Simulation summary

TlAsS2O8 [No. 148]; r2SCAN meta-GGA; average atomic basin volume of thallium from Bader analysis 30.4 Å³; average atomic basin volume of arsenic from Bader analysis 11.3 Å³; average atomic basin volume of sulfur from Bader analysis 3.6 Å³; average atomic basin volume of oxygen from Bader analysis 15.4 Å³
orthorhombic La(CO3)(OH) [No. 19]; r2SCAN meta-GGA; EFG tensor eigenvalue Vzz for La -14.2 ×10²¹ V/m²; EFG asymmetry (La) 0.52; magnitude of e²qQ/h at the La site 70.7 MHz; highest zero-field quadrupole resonance frequency of the La nuclei 14.7 MHz; EFG tensor eigenvalue Vzz for H 3.98 ×10²¹ V/m²; EFG asymmetry (H) 0.03
K3HoSi3O9 [No. 31]; r2SCAN meta-GGA; volume per atom 16.1 Å3/atom
KAuBr2 [No. 166]; r2SCAN+rVV10; nearest-neighbour Au–Br distance 2.39 angstrom; nearest-neighbour K–Br distance 3.24 angstrom